| formula | functional | r2SCAN volume at 300 K including vibrational effects [Å3/atom] |
|---|---|---|
| sulvanite-type copper niobium selenide | r2SCAN, at 300 K with vibrations | 23.01 |